formula & symmetry & case & theory & remark & result \\
\hline
hexagonal Hf₆CoSe₂ & P6̄2m, no. 189 & +0.8% uniaxial strain along [1-100] & rVV10 & - & DOS within ~0.2 eV of EF 0.567 states/eV per atom; E_strain 0.558 meV/atom; σ_uniaxial (tensile > 0) 1.145 GPa \\
trigonal SrScNi₂Ga₂ & P3̄m1, no. 164 & - & WC & - & DOS within ~0.2 eV of EF 0.849 states/eV per atom \\
tetragonal LaIrFeB₂ & I4̄m2, no. 119 & on the lattice of ScIrFeB2 & MVS & - & DOS within ~0.2 eV of EF 0.636 states/eV per atom \\
rhombohedral LaPdCuLi & R3m, no. 160 & +1.2% shear strain between [11-20] and [1-100] & DFT-HSE06 & - & DOS within ~0.2 eV of EF 0.397 states/eV per atom; mean magnitude of the group velocity on the Fermi surface 5.369 10⁵ m/s; E_strain 0.258 meV/atom; shear stress 0.317 GPa \\
hexagonal TaSi₂ & - & - & DFT (LDA) & - & DOS within ~0.2 eV of EF 0.369 states/eV per atom \\
cubic Sr₆In₂O & Fm3̄m, no. 225 & +0.5% uniaxial strain along [111] & DFT-PBEsol & - & DOS within ~0.2 eV of EF 1.211 states/eV per atom; E_strain 0.131 meV/atom; σ_uniaxial (tensile > 0) 0.262 GPa \\
trigonal PtCu₅In₄ & P3m1, no. 156 & on the lattice of PtCu5Al4 & GAM & - & DOS within ~0.2 eV of EF 0.314 states/eV per atom \\
hexagonal Zr₃O & P6₃22, no. 182 & at 20 GPa & TM & - & DOS within ~0.2 eV of EF 0.578 states/eV per atom \\
CTe2 & Cmce & at 6 GPa & vdW-DF-C09 & - & DOS within ~0.2 eV of EF 0.273 states/eV per atom \\
orthorhombic Li₄FeN₂ & Immm, no. 71 & - & DFT-PBEsol & doubtful: this method may have relaxed the cell to another structure than the given one & DOS within ~0.2 eV of EF 0.494 states/eV per atom; near-EF spin polarization 5.14 %; largest single-site spin moment (m_max) 1.316 Bohr magnetons; magnetocrystalline anisotropy energy (positive for an easy axis) 0.300 meV/atom; MAE per unit volume (positive for easy-axis anisotropy) 4.076 MJ/m³; element-resolved orbital moment for the most magnetic element 0.108 Bohr magnetons \\
orthorhombic MgCd₃Ga₅ & Fmm2, no. 42 & +3.6% shear strain between [100] and [001] & DFT-HSE06 & - & DOS within ~0.2 eV of EF 0.326 states/eV per atom; E_strain 1.008 meV/atom; shear stress 0.549 GPa \\
trigonal WPt₂S₄Se₂ & P3m1, no. 156 & - & MS-PBEl & - & DOS within ~0.2 eV of EF 0.116 states/eV per atom \\
monoclinic WOCl₂ & C2/m, no. 12 & - & r²SCAN+rVV10 & - & DOS within ~0.2 eV of EF 0.243 states/eV per atom \\
rhombohedral AuSn₂Bi & R3̄m, no. 166 & - & DFT-r2SCAN & - & DOS within ~0.2 eV of EF 0.428 states/eV per atom; mean magnitude of the group velocity on the Fermi surface 10.05 10⁵ m/s; E − E(P21/m) 44.42 meV/atom \\
orthorhombic Cu₂SnTe₃ & Imm2, no. 44 & +1.5% biaxial strain in the (010) plane & DFT-r2SCAN & - & DOS within ~0.2 eV of EF 0.113 states/eV per atom; E_strain 3.900 meV/atom; mean in-plane normal stress in the tension-positive convention 1.417 GPa \\
orthorhombic LuFeGe₂ & Cmcm, no. 63 & -1.5% biaxial strain in the (001) plane & DFT-HSE06 & doubtful: the k-mesh, or the interpolation on it, may be too coarse & DOS within ~0.2 eV of EF 0.553 states/eV per atom \\
ZrS & F-43m & - & GFN1-xTB (tight binding) & - & DOS within ~0.2 eV of EF 5.159 states/eV per atom; mean magnitude of the group velocity on the Fermi surface 0.533 10⁵ m/s; E − E(P4/nmm) 25.93 meV/atom \\
L12 PtNi₃ & Pm3̄m, no. 221 & - & DFT (LDA) & - & DOS within ~0.2 eV of EF 1.657 states/eV per atom; mean magnitude of the group velocity on the Fermi surface 2.546 10⁵ m/s; near-EF spin polarization -56.01 %; largest single-site spin moment (m_max) 0.632 Bohr magnetons \\
orthorhombic ZrNbW & Imma, no. 74 & on the lattice of ZrVW & DFT-PBEsol & - & DOS within ~0.2 eV of EF 0.848 states/eV per atom \\
hexagonal ZrTaGa₄ & P6/mmm, no. 191 & on the lattice of ZrScGa4 & DFT-HSE06 & - & DOS within ~0.2 eV of EF 0.509 states/eV per atom \\
tetragonal Nd₂MnReSn₂ & P4̄m2, no. 115 & at 4.5 GPa & DFT-PBEsol & doubtful & DOS within ~0.2 eV of EF 2.368 states/eV per atom; near-EF spin polarization 67.09 %; largest single-site spin moment (m_max) 3.076 Bohr magnetons \\
trigonal Pd₂AuTe₆ & P3̄1m, no. 162 & +2.4% biaxial strain in the (0001) plane, other dimensions held & DFT-HSE06 & - & DOS within ~0.2 eV of EF 0.470 states/eV per atom \\
monoclinic Sr₂ZrIrO₆ & C2/m, no. 12 & at 2 GPa & DFT-PBEsol & - & DOS within ~0.2 eV of EF 0.497 states/eV per atom; near-EF spin polarization -23.26 %; largest single-site spin moment (m_max) 0.317 Bohr magnetons \\
orthorhombic Cd₅Cu & Cmmm, no. 65 & at 4 GPa & DFT-PBEsol & - & DOS within ~0.2 eV of EF 0.334 states/eV per atom \\
tetragonal CSn₄ & I4₁/amd, no. 141 & - & DFT (LDA) & doubtful & DOS within ~0.2 eV of EF 0.306 states/eV per atom \\
rhombohedral CoAgCu₅ & R3m, no. 160 & - & DFT-r2SCAN & - & DOS within ~0.2 eV of EF 0.401 states/eV per atom; near-EF spin polarization -30.02 %; largest single-site spin moment (m_max) 1.998 Bohr magnetons \\
CrB-type ScSi & Cmcm & - & DFT-r2SCAN & - & DOS within ~0.2 eV of EF 0.485 states/eV per atom; mean magnitude of the group velocity on the Fermi surface 4.606 10⁵ m/s \\
In3BNAs3 & Cm & - & DFT-PBEsol & - & DOS within ~0.2 eV of EF 0.195 states/eV per atom \\
cubic FeRu₇ & Fm3̄m, no. 225 & on the lattice of TiRu7 & SOGGA & - & DOS within ~0.2 eV of EF 1.125 states/eV per atom; near-EF spin polarization -12.99 %; largest single-site spin moment (m_max) 1.847 Bohr magnetons \\
tetragonal Ta₅Cr₄ & I4/mmm, no. 139 & -3% biaxial strain in the (110) plane, other dimensions held & r²SCAN-L & - & DOS within ~0.2 eV of EF 0.784 states/eV per atom \\
trigonal TaPt₂Se₃Te₃ & P3m1, no. 156 & on the lattice of VPt2Se3Te3 & rev-vdW-DF2 & - & DOS within ~0.2 eV of EF 0.463 states/eV per atom \\
hexagonal NbAlCo & P6₃/mmc, no. 194 & on the lattice of NbRuCo & AM05 & - & DOS within ~0.2 eV of EF 0.499 states/eV per atom; largest single-site spin moment (m_max) 0.000 Bohr magnetons \\